Computed values

germanium, substitutional copper impurity, at the measured lattice, charge 0, spin 1/2, about Cs symmetry, nucleus: Ge with 1 Cu at 2.30 Å and 3 Ge at 2.45 Å, 2.3 Å from the atom with the most spin by DD-PBE0 on HSE06 geometries (remark: probably depends on the cell's size; sensitive to the k-mesh; rough, as it's sensitive to the k-mesh; the isotropic part lacks core polarization) => isotropic component of the germanium-73 hyperfine tensor 3.54 MHz, ⁷³Ge dipolar hyperfine constant T (A∥ = a_iso + 2T) 0.19 MHz
zinc-blende SiGe (F-43m), Ta on Si's site, an ordered alloy, charge 0, spin 1/2, about D2d symmetry, nucleus: Ge with 4 Si at 2.40 Å, 8.21 Å from the atom with the most spin, mean of 8 alike by PBEsol on HSE06 geometries (remark: the isotropic part lacks core polarization) => isotropic component of the germanium-73 hyperfine tensor -1.10 MHz, ⁷³Ge dipolar hyperfine constant T (A∥ = a_iso + 2T) -0.04 MHz